When orthorhombic BaCu2Zn2As3 in Cmcm is calculated with r²SCAN, the mean Bader charge (Ba) is 1.34 e, the mean Bader charge (Cu) is 0.18 e, the mean Bader charge (Zn) is 0.49 e and the mean Bader charge (As) is -0.89 e. We ran r²SCAN+rVV10 on triclinic RbSb2Te4 in P-1 and found that its mean Bader charge (Rb) is 0.80 e, its mean Bader charge (Sb) is 0.56 e and its mean Bader charge (Te) is -0.48 e. When CaNiAl5 in P4/mmm is calculated with r²SCAN, the mean Bader charge (Ca) is 1.13 e, the mean Bader charge (Ni) is -3.44 e and the mean Bader charge (Al) is 0.46 e. We ran r²SCAN+rVV10 on triclinic C11H10F3IN2O3S in P-1 and found that its mean Bader charge (F) is -0.68 e. We ran r²SCAN on cubic Ba6Mg15In8 in Fm-3m and found that its mean Bader charge (Ba) is 1.06 e, its mean Bader charge (Mg) is 0.71 e and its mean Bader charge (In) is -2.07 e. When FrCuAm2S4 in Cmcm is calculated with r²SCAN+rVV10, the mean Bader charge (Fr) is 0.79 e, the mean Bader charge (Cu) is 0.52 e, the mean Bader charge (Am) is 1.68 e and the mean Bader charge (S) is -1.17 e. When trigonal LiInHfBr6 in P-31c is calculated with r²SCAN+rVV10, the mean Bader charge (Li) is 0.91 e, the mean Bader charge (In) is 0.79 e, the mean Bader charge (Hf) is 2.32 e and the mean Bader charge (Br) is -0.67 e. We ran r²SCAN+rVV10 on triclinic C12H20OS4 in P-1 and found that its mean Bader charge (C) is -0.04 e, its mean Bader charge (H) is 0.03 e, its mean Bader charge (O) is -1.32 e and its mean Bader charge (S) is 0.33 e. When orthorhombic YMg2Sn2 in Cmcm is calculated with r²SCAN, the mean Bader charge (Y) is 1.51 e, the mean Bader charge (Mg) is 0.83 e and the mean Bader charge (Sn) is -1.57 e. When trigonal Sr6Rh2Pt in P-31m is calculated with r²SCAN, the mean Bader charge (Sr) is 1.14 e, the mean Bader charge (Rh) is -2.28 e and the mean Bader charge (Pt) is -2.28 e. We ran r²SCAN+rVV10 on K3La2DyTe6 in C2/m and found that its mean Bader charge (K) is 0.79 e, its mean Bader charge (La) is 1.76 e, its mean Bader charge (Dy) is 1.81 e and its mean Bader charge (Te) is -1.29 e. We ran r²SCAN+rVV10 on trigonal ZnC2O4·4H2O in P3121 and found that its mean Bader charge (Zn) is 1.44 e, its mean Bader charge (H) is 0.64 e, its mean Bader charge (C) is 1.74 e and its mean Bader charge (O) is -1.25 e.